Formula  Space group  System  Theory  Valence band maximum below the vacuum level [eV]
cesium hexafluoroplatinate(IV)  Fm-3m  (110) surface, film thickness 12.7 Å  vdW-DF-C09  6.46
CaZnSbH  R-3m  (11-20) surface, film thickness 4.3 Å  PBEsol  4.77
GaAlAsSb  Pmc21  (010) surface, 14.4 Å film  BEEF-vdW  4.83
BaNCOI  Pnma  (001) surface, film thickness 17.7 Å  PBEsol  5.61